{"compound": "hexagonal lanthanum oxide", "space_group": "#164", "system": "Ni(La), N↑ − N↓ equivalent to 3 μB at q = 0 and 2 μB at q = -1", "method": "r2SCAN + one-dimensional multiphonon theory with HSE06 coupling", "remark": "the carrier changes its orbital on the way; from an extrapolated curve; such values missed their lab check badly, and real capture can be far faster", "σn(T = 300 K) for direct multiphonon capture of an electron at a defect of charge 0 [cm²]": 1.3e-22}
{"compound": "aluminum nitride (AlN)", "system": "P(N), overall spin moment 0 μB when the defect charge is +2, 1 μB when it is +1, metastable arrangement when it is +2", "method": "DD-r2SCAN + one-dimensional multiphonon theory with HSE06 coupling", "remark": "a lower electronic state was found; one vibration describes it poorly; such values missed their lab check badly, and real capture can be far faster", "direct multiphonon hole capture cross-section at 300 K, charge state +1 [cm²]": 9.7e-17}